First-principles data

When C9H10ClF2NPd (P-1) is calculated with r2SCAN+rVV10 shifted to the HSE06 gap, the refractive index at 589 nm at 51° to the c axis is 1.61, the refractive index at 589 nm in a direction 17° from the b axis is 1.90 and the RI at 589 nm (vibration direction 41° from a) is 1.98.
When ZnBeSe2 (P-4m2) is calculated with r2SCAN shifted to the HSE06 gap, the refractive index perpendicular to the c axis at 589 nm is 2.50 and the refractive index n in the crystallographic c direction at λ = 589 nm is 2.53.
We ran r2SCAN shifted to the HSE06 gap on SrAlPuO6 (strontium aluminum plutonium oxide) (P-31c) and found that its refractive index perpendicular to the c axis at 589 nm is 2.30 and its refractive index n in the crystallographic c direction at λ = 589 nm is 2.07.
We ran r2SCAN+rVV10 shifted to the HSE06 gap on CsPa2Br8 (P-1) and found that its refractive index at 589 nm in a direction 34° from the b axis is 1.88, its refractive index at 589 nm at 5° to the c axis is 1.92 and its RI at 589 nm (vibration direction 49° from a) is 2.25.
When Cs2EuF6 (cesium europium fluoride) (P-3m1) is calculated with r2SCAN shifted to the HSE06 gap, the refractive index perpendicular to the c axis at 589 nm is 1.83 and the refractive index n in the crystallographic c direction at λ = 589 nm is 1.73.
We ran r2SCAN shifted to the HSE06 gap on NaCaScF6 (P42nm) and found that its refractive index perpendicular to the c axis at 589 nm is 1.42 and its refractive index n in the crystallographic c direction at λ = 589 nm is 1.44.
We ran r2SCAN+rVV10 shifted to the HSE06 gap on Li2Pb2WO6 (lithium lead tungsten oxide) (P-3) and found that its refractive index perpendicular to the c axis at 589 nm is 2.30 and its refractive index n in the crystallographic c direction at λ = 589 nm is 2.34.
When Bi2OS2 (C2/m) is calculated with r2SCAN+rVV10 shifted to the HSE06 gap, the refractive index at 589 nm at 48° to the c axis is 3.26, the RI at 589 nm (vibration direction 36° from a) is 3.31 and the nb(589 nm) is 3.53.
We ran r2SCAN shifted to the HSE06 gap on CsBaNp2O7 (cesium barium neptunium oxide) (P4/mmm) and found that its refractive index perpendicular to the c axis at 589 nm is 2.49 and its refractive index n in the crystallographic c direction at λ = 589 nm is 2.10.
We ran r2SCAN shifted to the HSE06 gap on Rb6UMo4O18 (rubidium uranium molybdenum oxide) (C2/c) and found that its nb(589 nm) is 1.78, its index of refraction at 589 nm almost perpendicular to the ab-plane is 1.80 and its RI at 589 nm (vibration direction 3° from a) is 1.80.
When Na2MoReO6 (sodium molybdenum rhenium oxide) (P21/c) is calculated with r2SCAN+U shifted to the HSE06 gap, the nb(589 nm) is 0.53, the refractive index along the a axis at 589 nm is 0.55 and the refractive index at 589 nm normal to the ab plane is 0.43.
When C12H12N6O2 (P21/c) is calculated with r2SCAN+rVV10 shifted to the HSE06 gap, the refractive index at 589 nm at 16° to the c axis is 1.67, the nb(589 nm) is 1.83 and the RI at 589 nm (vibration direction 40° from a) is 2.16.
We ran r2SCAN shifted to the HSE06 gap on Cs2SrCu2H6 (cesium strontium copper hydride) (R-3m) and found that its refractive index perpendicular to the c axis at 589 nm is 2.00 and its refractive index n in the crystallographic c direction at λ = 589 nm is 1.97.
When K2CdPb (Cmcm) is calculated with r2SCAN shifted to the HSE06 gap, the refractive index along the a axis at 589 nm is 2.11, the nb(589 nm) is 3.16 and the refractive index n in the crystallographic c direction at λ = 589 nm is 3.16.
When C17H11Cl2N3Zn (P-1) is calculated with r2SCAN+rVV10 shifted to the HSE06 gap, the RI at 589 nm (vibration direction 36° from a) is 1.62, the refractive index at 589 nm in a direction 43° from the b axis is 2.11 and the refractive index at 589 nm in a direction 52° from the b axis is 2.67.
We ran r2SCAN+U shifted to the HSE06 gap on MnP4O12 (P21/c) and found that its refractive index at 589 nm at 9° to the c axis is 1.83, its nb(589 nm) is 1.87 and its 589 nm index of refraction with vibration direction approximately normal to (100) is 1.88.
When Dy2GeTaN5 (Cmc21) is calculated with r2SCAN shifted to the HSE06 gap, the refractive index along the a axis at 589 nm is 3.19, the nb(589 nm) is 3.04 and the refractive index n in the crystallographic c direction at λ = 589 nm is 2.95.
When C14H32N6 (P-1) is calculated with r2SCAN+rVV10 shifted to the HSE06 gap, the RI at 589 nm (vibration direction 45° from a) is 1.65, the refractive index at 589 nm at 42° to the c axis is 1.66 and the refractive index at 589 nm in a direction 13° from the b axis is 1.68.
When CrTh3N6 (chromium thorium nitride) (Cmc21) is calculated with r2SCAN shifted to the HSE06 gap, the refractive index along the a axis at 589 nm is 2.94, the nb(589 nm) is 2.96 and the refractive index n in the crystallographic c direction at λ = 589 nm is 3.11.
We ran r2SCAN+rVV10 shifted to the HSE06 gap on RbNaScCl5 (rubidium sodium scandium chloride) (C2/c) and found that its refractive index n in the crystallographic c direction at λ = 589 nm is 1.68, its n(589 nm) for E ⊥ bc is 1.70 and its nb(589 nm) is 1.70.
We ran r2SCAN+rVV10 shifted to the HSE06 gap on AuTa2F12 (gold tantalum fluoride) (P-1) and found that its refractive index at 589 nm at 33° to the c axis is 1.57, its refractive index at 589 nm in a direction 16° from the b axis is 1.62 and its RI at 589 nm (vibration direction 41° from a) is 1.64.
We ran r2SCAN shifted to the HSE06 gap on Li2AgSiF8 (Cmmm) and found that its refractive index along the a axis at 589 nm is 1.44, its nb(589 nm) is 1.97 and its refractive index n in the crystallographic c direction at λ = 589 nm is 1.53.
When Zn3FeCr8Se16 (zinc iron chromium selenide) (R3m) is calculated with r2SCAN shifted to the HSE06 gap, the refractive index perpendicular to the c axis at 589 nm is 3.32 and the refractive index n in the crystallographic c direction at λ = 589 nm is 3.33.
When BaNd2S4 (barium neodymium sulfide) (Pnma) is calculated with r2SCAN+rVV10 shifted to the HSE06 gap, the refractive index along the a axis at 589 nm is 2.53, the nb(589 nm) is 2.55 and the refractive index n in the crystallographic c direction at λ = 589 nm is 2.54.